{"compound": "scandium and tungsten co-doped Hf0.5Zr0.5O2, monoclinic P21/c polymorph, 6.25% and 3.12% of cation sites respectively", "system": "0 GPa, Zr15Hf14Sc2WO64 quasirandom supercell, single configuration", "method": "r²SCAN", "remark": "not checked against measurements", "energy relative to the polar orthorhombic Pca2_1 phase [meV per formula unit]": -53.5}
{"compound": "reaction TaCp(CO)3* → TaCp(CO)2* + CO* on N-terminated ε-TaN(10-11)", "method": "rev-vdW-DF2", "remark": "this method puts whole depositions too far uphill; a pose with a barely broken bond is lower", "energy change of the surface reaction, each species adsorbed on its own [eV]": -0.35}
{"compound": "amorphous In-Ga-Zn oxide (In:Ga:Zn = 1:4:1)", "system": "O atom (bonded to 2 In and 1 Ga; 2.92 Å from the defect) at an O vacancy holding one H (charge +1; as H on metal; the missing O was bonded to 1 In and 2 Ga; nearest metals Ga at 2.0 Å, In at 2.1 Å, Ga at 2.2 Å, Ga at 3.1 Å and In at 3.6 Å)", "method": "HSE06 on r²SCAN geometries", "remark": "such values missed their lab check; a learned potential made the glass", "C_Q(¹⁷O) [MHz]": 4.84}
{"compound": "HfSiO4", "space_group": "I4_1/amd", "system": "La_Hf-V_O, charge -2, spin 1/2, about Cs symmetry, nucleus: Si with 3 O at 1.70 to 1.72 Å, 2.99 Å from the atom with the most spin", "method": "PBEsol on HSE06 geometries", "remark": "the isotropic part lacks core polarization", "Si-29 contact hyperfine constant [MHz]": -90.8, "²⁹Si anisotropic hyperfine parameter b (with A∥ = a + 2b) [MHz]": -9.22}
{"compound": "silver interstitial in amorphous GeSe", "system": "charge state q = +1, arithmetic mean over cells", "method": "HSE06 on r²SCAN geometries", "remark": "not checked against measurements; a learned potential made the glass", "migration barrier over 10 Å from the lowest-energy site [eV]": 0.61}
{"compound": "reactant complex of the gas-phase protolysis Al(CH3CH(CH3)O)(CH3)2 + PH3 → Al(CH3)2(PH2) + CH3CH(CH3)OH", "system": "2S+1 = 1", "method": "ωB97M-V//ωB97X-D3(BJ)", "remark": "not checked against measurements", "298 K enthalpy referenced to the isolated reactants [kJ mol⁻¹]": -32.8}
{"compound": "zinc-blende GaAs", "space_group": "F-43m", "system": "Os_Ga defect, charge 0, spin 1/2, about C3v symmetry, nucleus: Ga with 4 As at 2.45 to 2.46 Å, 4.09 Å from the atom with the most spin, mean of 3 alike", "method": "PBEsol on HSE06 geometries", "remark": "sensitive to the k-mesh; the isotropic part lacks core polarization", "Fermi contact term for ⁶⁹Ga [MHz]": 256, "axial hyperfine coupling constant b of ⁶⁹Ga (with A∥ = a + 2b) [MHz]": 6.39}
{"compound": "non-crystalline Ga-Zn oxide of metal composition Ga:Zn = 1:2", "system": "O atom (neighbours Ga at 1.83 Å (which has 4 O), Ga at 1.83 Å (4 O), Zn at 2.00 Å (5 O)), defect-free, melt-quenched sample 4, broadened by 1 eV, energy scale aligned to the experimental peak of ZnO", "method": "r²SCAN with a full core hole", "remark": "such values missed their lab check; a learned potential made the glass", "oxygen K-edge photoabsorption onset (defined by σ reaching 0.25 Mb) [eV]": 532.72, "centre of gravity of the oxygen K-edge X-ray absorption spectrum over 528–548 eV [eV]": 538.78, "O K-edge NEXAFS peak position (1st of 2) [eV]": 535.9, "hν at the 2nd of 2 O K-edge absorption maxima [eV]": 542.6}